Task: estimate the vdW-DF3-opt1 result for Ta2Au (Fmmm) (on the lattice of Ta2Pd).
Answer: density of electronic states g(E) within roughly 0.2 eV on either side of the Fermi level 0.628 states/eV per atom and average band velocity magnitude at E_F 5.101 10⁵ m/s